Computed values

formula & system & method & remark & result \\
\hline
reaction cod* → cyclo[CH2CH2CHCHCH2CHCHCH]* + H* on Rh(211) & cod: 1,5-cyclooctadiene & rev-vdW-DF2 & - & dTS(C-H), breaking bond 1.37 angstrom; imaginary frequency of the transition state (magnitude, rigid slab) 560 cm^-1; net adsorbate charge at the transition state from Bader analysis -0.09 e; E_ZPE(TS) − E_ZPE(IS) -0.14 eV \\
surface decomposition of CH3NH* to CH2NH* + H* on the Al termination of θ-CuAl2(001) & - & rev-vdW-DF2 & the barrier may be too low, as DFT didn't follow the whole path & dTS(C-H), breaking bond 2.05 angstrom; imaginary frequency of the transition state (magnitude, rigid slab) 123 cm^-1; net adsorbate charge at the transition state from Bader analysis -0.93 e; E_ZPE(TS) − E_ZPE(IS) -0.16 eV \\
dissociation of adsorbed CHC into adsorbed C2 and H on Cu(111) & - & rev-vdW-DF2 & - & dTS(C-H), breaking bond 1.54 angstrom; imaginary frequency of the transition state (magnitude, rigid slab) 1002 cm^-1; net adsorbate charge at the transition state from Bader analysis -0.93 e; E_ZPE(TS) − E_ZPE(IS) -0.16 eV \\
the reaction HN(CH3)2* → CH3NHCH2* + H* on Al/Co-terminated CoAl(110) & - & rev-vdW-DF2 & - & dTS(C-H), breaking bond 1.51 angstrom; imaginary frequency of the transition state (magnitude, rigid slab) 847 cm^-1; net adsorbate charge at the transition state from Bader analysis -0.18 e; E_ZPE(TS) − E_ZPE(IS) -0.16 eV \\
H-loss step CH3CNCH3* → CH3NCCH2* + H* on the ScSi(010) slab (Sc/Si-terminated, bulk cell edges c < a < b) & - & rev-vdW-DF2 & - & dTS(C-H), breaking bond 1.71 angstrom; imaginary frequency of the transition state (magnitude, rigid slab) 860 cm^-1; net adsorbate charge at the transition state from Bader analysis -2.00 e; E_ZPE(TS) − E_ZPE(IS) -0.17 eV \\
*CH2C(C)O + *O → *CHC(C)O + *OH on Mo(111) & - & rev-vdW-DF2 & the barrier may be too low, as DFT didn't follow the whole path & dTS(C-H), breaking bond 1.53 angstrom; H-O separation at the saddle point for the nascent bond 1.11 angstrom; imaginary frequency of the transition state (magnitude, rigid slab) 531 cm^-1; net adsorbate charge at the transition state from Bader analysis -2.68 e; E_ZPE(TS) − E_ZPE(IS) -0.15 eV \\
reaction of adsorbed cyclo[C(C(CH2)2)CHCHC(CH3)CHCH] with adsorbed O to adsorbed cyclo[C(C(CH2)2)CCHC(CH3)CHCH] and OH on Ru(10-15) & - & rev-vdW-DF2 & - & dTS(C-H), breaking bond 1.74 angstrom; H-O separation at the saddle point for the nascent bond 1.06 angstrom; imaginary frequency of the transition state (magnitude, rigid slab) 172 cm^-1; net adsorbate charge at the transition state from Bader analysis -1.44 e; E_ZPE(TS) − E_ZPE(IS) -0.05 eV \\
dissociation of adsorbed CH3NHCH2 into adsorbed CH3NHCH and H on Ni(111) & - & rev-vdW-DF2 & - & dTS(C-H), breaking bond 1.71 angstrom; imaginary frequency of the transition state (magnitude, rigid slab) 816 cm^-1; net adsorbate charge at the transition state from Bader analysis -0.21 e; E_ZPE(TS) − E_ZPE(IS) -0.13 eV \\